Computed values

The reaction O-HfBr3* + NH3 → O-HfBr2(NH2)* + HBr (co-reactant's ligand exchange; following O-H* + HfBr4 → O-HfBr3* + HBr; the grafted Hf is bonded to one O and one OH of the surface) on low-cristobalite SiO$_{2}$(101) with 4.9 single silanol groups per square nanometre (1.63 nm² surface cell) was studied in HSE06-D3(BJ)//r²SCAN+rVV10 (remark: not checked against measurements), where its pre-reaction adsorption energy, negative when bound equals -1.21 eV, its energy of the separated products relative to the separated reactants equals 0.98 eV, its E(separated products, best site found) − E(separated reactants) equals 0.85 eV, its pre-desorption reaction energy, from separated reactants to adsorbed products equals 0.39 eV and its E$_{des}$ of the gaseous product equals 0.59 eV.